First-principles data

With r2SCAN meta-GGA, we obtain for neutral interstitial hydrogen in Zr5Ag (space group P4/mmm) (supercell of 24 atoms) a largest atomic shift in the host crystal of 0.023 Å.